First-principles data

Compound & Space group & System & Functional & Density of states within about 0.4 eV of the Fermi energy [states/eV per atom] \\
\hline
IrCu2Al3 & P4/mmm & neutral Cu vacancy, 24-atom cell & r2SCAN+SOC & 0.297 \\